DFT results

Compound & Space group & System & Theory & Remark & Result & expt. \\
\hline
TiAgIn & P6₃/mmc & - & HSE06 hybrid DFT & doubtful: it includes the strain energy of another functional's geometry & ΔHf -0.02 eV atom⁻¹ & - \\
TaFeGe & Pnma & - & DFT (PBEsol) & - & density of states within about 0.4 eV of the Fermi energy 0.761 states/eV per atom & - \\
La₂Pd₄P₃ & C2 & - & r2SCAN meta-GGA & - & lattice parameter a 5.928 Å; lattice constant b 5.928 Å; c 10.13 Å & - \\
(010) orthorhombic Cu₂GeSe₃ surface & - & 5.8 Å thick film & MACE-MPA-0 (machine-learned potential) & - & surface energy γ 0.27 J m⁻² & - \\
In5GaP6 & C2 & - & r²SCAN+D3(BJ) & - & average volume per atom 24.4 Å³ per atom & - \\
(112̄0) TaWMo₂C₄ surface & P3m1 & 4.4 Å thick film & vdW-DF3-opt2 & doubtful: it includes the strain energy of another functional's geometry & surface energy γ 3.71 J m⁻² & - \\
Hg₃SeTe₂ & Cm & - & optB88-vdW & - & computed energy gap 0.00 eV & - \\
Sn2Ge3SeTe4 & R3m & - & DFT-LDA & - & direction-averaged hole mass mh (harmonic mean) 0.315 m₀ & - \\
SrAu₂ZnSn & I4̄m2 & Al_{Zn}, 1-in-5 replacement & HSE06 hybrid DFT & - & substitution energy -0.24 eV & - \\
(112̄0) FrRhF₆ surface & R3̄ & 4.0 Å thick film & r2SCAN meta-GGA & - & conduction band minimum below the vacuum level 7.21 eV & - \\
Ca₆Mg₅Al & C2/m & Mn_{Mg} (site 1 of 3), 1-in-10 replacement & r2SCAN meta-GGA & - & density of states within about 0.4 eV of the Fermi energy 0.684 states/eV per atom; DOS spin polarization near EF -0.77 %; total magnetization of the cell 4.316 μB; largest atomic spin magnetic moment 4.353 μB & - \\
(112̄0) CdS surface & R3m & 6.2 Å thick film & HSE12s & - & ionisation energy 6.66 eV & CdS (phase not stated): ionisation energy 7.26 eV (photothreshold) \\
β1-Cu3Al & Fm-3m & Pd substituting for Al, 1 in 8 & WC & doubtful: it includes the strain energy of another functional's geometry & substitution energy 0.49 eV & - \\
(101̄0) Zr₃PtCu₂Al₃ surface & P6̄2m & 22.7 Å thick film & GAM & - & density of states within about 0.2 eV of the Fermi energy 0.663 states/eV per atom & - \\
TiSe₂O₆ & R3 & vanadium atom occupying a Ti lattice site, 1-in-4 replacement & DFT-LDA & doubtful: the run may have ended in a false, metastable or unconverged electronic or spin state & computed widest band gap in the vicinity of the Fermi level 1.433 eV; computed ε(lowest unoccupied) − ε(highest occupied) 0.000 eV & - \\
Rb4Mg2IClBr6 & C2/m & - & PET-OMAD-S (machine-learned potential) & - & average volume per atom 34.2 Å³ per atom & - \\
Zr₆NO₂ & Pnnm & - & DFT (PBEsol) & - & elastic-constant Debye temperature TD 504.8 K & - \\
Si3Ge2Sn & Cm & - & PET-OMat-S (machine-learned potential) & - & ΔHf 0.07 eV atom⁻¹ & - \\
Hg2Zn2S3Te & P3m1 & - & Stillinger-Weber (force field) & - & bulk modulus K 85 GPa & - \\
Mg₂ScZn & P4mm & Al_{Zn}, 1-in-8 replacement & r2SCAN meta-GGA & - & density of states within about 0.4 eV of the Fermi energy 0.620 states/eV per atom & - \\
NbPtGe & P21/m & - & r2SCAN meta-GGA & - & ΔHf -0.57 eV atom⁻¹ & - \\
Zr₄AuAs & P4/mcc & - & SevenNet-0 (machine-learned potential) & - & C44 9.25 GPa; ν_VRH 0.452; polycrystalline longitudinal sound velocity 3.063 km/s; polycrystalline shear wave velocity 0.911 km/s; elastic-constant Debye temperature TD 112.5 K & - \\
ZrTi₃C₂Se₂ & P3m1 & neutral Seᵢ, supercell of 32 atoms & optB88-vdW & - & computed ε(lowest unoccupied) − ε(highest occupied) 0.000 eV & - \\
Mg4Au3In & R-3m & (10-10) surface, 4.1 Å film & HSE06 hybrid DFT & doubtful: it includes the strain energy of another functional's geometry & surface energy γ 0.87 J m⁻² & - \\